Simulation summary

ordered Mg$_{0.5}$Zn$_{0.5}$O (010) surface (Cmmm), 7.8 Å thick / PBEsol / surface formation energy 3.22 J/m²
AlO$_{4}$ScZn (R3m), Si$_{Al}$ center, sublattice concentration 1/4 / PBE / computed max. energy gap near E$_{F}$ 3.172 eV / computed energy gap between occupied and unoccupied states 0.000 eV
Ag6AlBi (Pmm2, orthorhombic), Si at the Al position, 1 of 4 replaced / PBE / substitutional energy 0.95 eV
Ge3SSeTe, point defect Ga_Ge (next to 3 Se) in a sheet, 1 of 12 replaced / rev-vdW-DF2 (remark: doubtful) / E$_{vac}$ − E$_{F}$ 5.86 eV
B1 yttrium nitride (001) surface, 9.8 Å thick / HSE06@PBE / computed E$_{g}$ 1.40 eV; vs expt.: bulk YN (Fm-3m): band gap = 1.5 eV
antifluorite Mg2Sn (Fm-3m), (110) surface, 7.1 Å film / PBEsol / average nearest-neighbour interatomic distance 2.892 Å / vertical distance between the film's topmost and bottommost nuclei 5.192 Å / minimum interatomic distance 2.855 Å
Fe2PtPd (Pmmm), (110) surface, 4.3 Å film / PBEsol / magnetic moment per atom 1.74 μB/atom
HfMoN$_{2}$ (P$\bar{6}$), Zr$_{Hf}$ center (3-fold site), dopant: Zr, 16.7% / r2SCAN / a-axis lattice constant 5.241 Å / unit cell dimension c 5.817 Å / relative change in volume per atom 0.234 %
Y3Se2S (Immm) / PBE (remark: doubtful: it includes the strain energy of another functional's geometry) / alloy formation enthalpy from the Fm$\bar{3}$m parent compounds YS and YSe -2.832 meV/atom
Ir$_{2}$O$_{8}$RuTi (Cmm2), N$_{i}^{0}$ center, 24 atoms per supercell / PBE / density of electronic states g(E) within roughly 0.4 eV on either side of the Fermi level 0.457 states/eV per atom
GaNi$_{2}$Sb (100) surface (Pmn2$_{1}$), 7.3 Å thick / PBEsol / average nearest-neighbour interatomic distance 2.404 Å / vertical distance between the film's topmost and bottommost nuclei 6.526 Å / minimum interatomic distance 2.364 Å
MoTi (Cmmm) / LDA / density of electronic states g(E) within roughly 0.2 eV on either side of the Fermi level 1.145 states/eV per atom / average v$_{F}$ 4.643 10⁵ m/s